Q: What does DFT (PBEsol) give for a (110) film of Co2GaAl (about 8 Å thick, with In for the outermost Al) (remark: doubtful)?
A: The mean density of states in a window of roughly ±0.2 eV centred on EF is 0.856 states/eV per atom.